Simulation summary

Crystal & System & Method & Remark & Result \\
\hline
Kr–Te pair (neutral atoms, isolated) & collision: head-on, energy: CM frame, electronic state: lowest found & scalar-relativistic CCSD(T) & not checked against measurements & apsis of the collision at 1 eV 2.682 Å; apsis of the collision at 3 eV 2.185 Å; apsis of the collision at 10 eV 1.845 Å; apsis of the collision at 30 eV 1.552 Å; apsis of the collision at 100 eV 1.225 Å; apsis of the collision at 300 eV 0.944 Å \\
an isolated pair of neutral Cr and Br atoms & lowest electronic state found, head-on collision, by centre-of-mass energy & scalar-relativistic MP2 & not checked against measurements; less sure, as one determinant describes the pair poorly & apsis of the collision at 100 eV 1.028 Å \\
Cr–Lu pair (neutral atoms, isolated) & collision: head-on, energy: CM frame, electronic state: lowest found & scalar-relativistic r²SCAN & not checked against measurements & apsis of the collision at 1000 eV 0.620 Å; apsis of the collision at 3000 eV 0.4475 Å \\
N–Ca pair (neutral atoms, isolated) & collision: head-on, energy: CM frame, electronic state: lowest found & scalar-relativistic LDA & not checked against measurements; the basis may hold a barely bound electron too tightly & apsis of the collision at 300 eV 0.542 Å \\
an isolated pair of neutral N and Ag atoms & lowest electronic state found, head-on collision, by centre-of-mass energy & scalar-relativistic CCSD(T) & not checked against measurements & apsis of the collision at 1000 eV 0.4358 Å; apsis of the collision at 3000 eV 0.2814 Å \\
Nb–Tc pair (neutral atoms, isolated) & collision: head-on, energy: CM frame, electronic state: lowest found & scalar-relativistic r²SCAN & not checked against measurements; r2SCAN's free Tc atom has a configuration that isn't the lowest in CCSD(T) & apsis of the collision at 1 eV 1.583 Å; apsis of the collision at 3 eV 1.544 Å; apsis of the collision at 10 eV 1.452 Å; apsis of the collision at 30 eV 1.310 Å; apsis of the collision at 100 eV 1.105 Å; apsis of the collision at 300 eV 0.901 Å \\
an isolated pair of neutral K and Te atoms & lowest electronic state found, head-on collision, by centre-of-mass energy & scalar-relativistic ωB97M-V & not checked against measurements & apsis of the collision at 1000 eV 0.603 Å; apsis of the collision at 3000 eV 0.4091 Å \\
an isolated pair of neutral Li and B atoms & lowest electronic state found, head-on collision, by centre-of-mass energy & scalar-relativistic PBE0 & not checked against measurements & apsis of the collision at 1000 eV 0.1211 Å; apsis of the collision at 3000 eV 0.0539 Å \\